r2SCAN+rVV10 run on TlPuS2 [R-3m] finished: electron mass m* in the basal (ab) plane = 7.4 m_e
r2SCAN meta-GGA run on CsCaCuF6 [Imma] finished: electron effective mass along the a axis = 1.0 m_e